Calculated properties

Within r2SCAN+rVV10, the 119Sn Mössbauer spectrum of PbSnTe2 (R3m) is found to have an isomer shift against CaSnO3 or SnO2 (Sn) of 3.46 mm/s, a quadrupole splitting (Sn) of 0.15 mm/s, a field gradient Vzz (Sn) of -1.85 ×10²¹ V/m² and a field gradient's asymmetry (Sn) of 0.00.